C<sub>10</sub>H<sub>11</sub>Cl<sub>5</sub>N<sub>2</sub>Re [P2<sub>1</sub>/m] by r²SCAN+rVV10 -> N–H nearest-neighbor distance 1.02 Å, H–C nearest-neighbor distance 1.08 Å, N–C nearest-neighbor distance 1.34 Å, N–Re nearest-neighbor distance 2.14 Å, Re–Cl nearest-neighbor distance 2.35 Å